crystal & system & method & remark & quadrupole coupling C_Q of ¹¹⁵In [MHz] \\
\hline
amorphous In-Zn oxide (In:Zn = 2:1) & In atom (bonded to 6 O; 2.49 Å from the defect) at interstitial H (charge -1; as a hydroxyl; nearest metals Zn at 2.5 Å, In at 2.5 Å, Zn at 2.5 Å, In at 2.9 Å and Zn at 3.1 Å) & HSE06 on r2SCAN geometries & such values missed their lab check, which had only other elements; a learned potential made the glass; it may ionize in a larger cell; metals trap two of the electrons, and in HSE06 such forms are almost never as stable as charge +1 & -119 \\
non-crystalline In₂O₃ & In atom (bonded to 5 O at 2.08 to 2.36 Å), quenched, defect-free, sample ID 7 & LAK on r2SCAN geometries & such values missed their lab check, which had only other elements; a learned potential made the glass & 232 \\